Q: What does DFT (PBEsol) give for tetragonal SrSnNb2O6 (space group P4/mmm)?
A: The density of electronic states g(E) within roughly 0.2 eV on either side of the Fermi level is 0.305 states/eV per atom.

Q: What does DFT (PBEsol) give for cubic LuTe (space group Fm-3m) (at the lattice parameters of LaTe)?
A: The density of electronic states g(E) within roughly 0.2 eV on either side of the Fermi level is 0.860 states/eV per atom and the mean Fermi velocity ⟨vF⟩ is 6.102 10⁵ m/s.

Task: estimate the revPBE result for trigonal CoNi2Si6 (space group P-3m1) (-0.75% biaxial strain parallel to (0001)).
Answer: density of electronic states g(E) within roughly 0.2 eV on either side of the Fermi level 0.206 states/eV per atom, strain-induced change in total energy 1.514 meV per atom and avg. in-plane stress (+ = tension) -2.461 GPa

Task: estimate the DFT (PBEsol) result for tetragonal Ba2HfSnSe6 (space group P4/mmm) (pressurized to 2.5 GPa).
Answer: density of electronic states g(E) within roughly 0.2 eV on either side of the Fermi level 0.330 states/eV per atom

Task: estimate the SCAN result for orthorhombic CuGaS2 (space group Pmn2_1).
Answer: density of electronic states g(E) within roughly 0.2 eV on either side of the Fermi level 0.021 states/eV per atom

Q: What does DFT (PBE) give for tetragonal WNb3 (space group P4/mmm) (at the lattice parameters of WMo3)?
A: The density of electronic states g(E) within roughly 0.2 eV on either side of the Fermi level is 0.972 states/eV per atom, the mean Fermi velocity ⟨vF⟩ is 6.088 10⁵ m/s, the VRH shear modulus G is 61.22 GPa, the E_Hill is 171.6 GPa, the c11 is 367.3 GPa and the c12 is 272.8 GPa.

Q: What does DFT (PBEsol) give for LiPtInPb (space group F-43m)?
A: The density of electronic states g(E) within roughly 0.2 eV on either side of the Fermi level is 0.326 states/eV per atom and the mean Fermi velocity ⟨vF⟩ is 8.586 10⁵ m/s.

Q: What does r2SCAN meta-GGA give for SrMg (space group Pm-3m)?
A: The density of electronic states g(E) within roughly 0.2 eV on either side of the Fermi level is 0.878 states/eV per atom and the mean Fermi velocity ⟨vF⟩ is 5.217 10⁵ m/s.

Q: What does r2SCAN meta-GGA give for a 2D slab of TiSe2 (both in-plane lattice constants changed by -0.5%)?
A: The density of electronic states g(E) within roughly 0.2 eV on either side of the Fermi level is 0.194 states/eV per atom, the strain-induced change in total energy is 0.854 meV per atom and the mean in-plane 2D stress (positive = tensile) is -0.457 N/m.

Q: What does PW91 give for cubic Laves phase LaAl2 (space group Fd-3m)?
A: The density of electronic states g(E) within roughly 0.2 eV on either side of the Fermi level is 0.634 states/eV per atom.

Q: What does DFT (PBEsol) give for monoclinic ordered ZrSi0.75Ge0.25 (space group P2/m) (at the lattice parameters of Ti4Si3Ge)?
A: The density of electronic states g(E) within roughly 0.2 eV on either side of the Fermi level is 0.351 states/eV per atom.

Task: estimate the WC result for Pb2ZrTaO6 (space group P4/mmm) (-2.25% biaxial strain in the (001) plane).
Answer: density of electronic states g(E) within roughly 0.2 eV on either side of the Fermi level 0.413 states/eV per atom, strain-induced change in total energy 18.11 meV per atom and avg. in-plane stress (+ = tension) -9.739 GPa

Q: What does LDA (VWN) give for hexagonal MnTe (space group P6_3/mmc) (shear strain of +1.5% between the [0001] and [1-100] directions) (remark: doubtful)?
A: The density of electronic states g(E) within roughly 0.2 eV on either side of the Fermi level is 0.464 states/eV per atom.

Q: What does WC give for InAl (space group R-3m)?
A: The density of electronic states g(E) within roughly 0.2 eV on either side of the Fermi level is 0.431 states/eV per atom and the mean Fermi velocity ⟨vF⟩ is 13.71 10⁵ m/s.

Task: estimate the DFT-LDA result for LaHg2 (space group P6/mmm).
Answer: density of electronic states g(E) within roughly 0.2 eV on either side of the Fermi level 0.646 states/eV per atom and mean Fermi velocity ⟨vF⟩ 5.683 10⁵ m/s

Q: What does r2SCAN meta-GGA give for R8 Ge (space group R-3) (+2.4% biaxial strain parallel to (0001)) (remark: doubtful: the average over energy may be far from the value at the Fermi level itself, and can even change the other way)?
A: The density of electronic states g(E) within roughly 0.2 eV on either side of the Fermi level is 0.096 states/eV per atom.

Q: What does DFT (PBE) give for Cu6SnSb (space group Pmm2) (-1.5% uniaxial strain along [001])?
A: The density of electronic states g(E) within roughly 0.2 eV on either side of the Fermi level is 0.225 states/eV per atom and the axial stress under uniaxial loading (tensile positive) is -1.131 GPa.

Q: What does DFT-LDA give for Fe2Co3Pt3 (space group P4mm) (+1% uniaxial strain along [100])?
A: The density of electronic states g(E) within roughly 0.2 eV on either side of the Fermi level is 0.896 states/eV per atom, the spin polarization ratio near the Fermi energy is -28.17 % and the largest local spin magnetic moment μ_spin is 2.927 μB.

Q: What does DFT (PBE) give for tetragonal RhCuAl4 (space group I422) (+1% uniaxial deformation along [110])?
A: The density of electronic states g(E) within roughly 0.2 eV on either side of the Fermi level is 0.404 states/eV per atom, the strain-induced change in total energy is 0.618 meV per atom and the axial stress under uniaxial loading (tensile positive) is 1.274 GPa.

Task: estimate the r2SCAN meta-GGA result for hexagonal Cs2ZrPCl (space group P-6m2).
Answer: density of electronic states g(E) within roughly 0.2 eV on either side of the Fermi level 0.865 states/eV per atom

Q: What does r2SCAN meta-GGA give for hexagonal Sn2SiC (space group P-6m2)?
A: The density of electronic states g(E) within roughly 0.2 eV on either side of the Fermi level is 0.361 states/eV per atom and the mean Fermi velocity ⟨vF⟩ is 3.824 10⁵ m/s.

Q: What does BLYP give for orthorhombic PtPdSi2 (space group Pmn2_1) (-1% biaxial strain parallel to (001))?
A: The density of electronic states g(E) within roughly 0.2 eV on either side of the Fermi level is 0.284 states/eV per atom.

Q: What does DFT (PBE) give for NbMoN2 (space group R-3m) (on the lattice of ZrMoN2)?
A: The density of electronic states g(E) within roughly 0.2 eV on either side of the Fermi level is 0.758 states/eV per atom and the mean Fermi velocity ⟨vF⟩ is 4.880 10⁵ m/s.

Q: What does DFT (PBEsol) give for rhombohedral ordered PtGe0.25Si0.75 (space group R3m)?
A: The density of electronic states g(E) within roughly 0.2 eV on either side of the Fermi level is 0.214 states/eV per atom.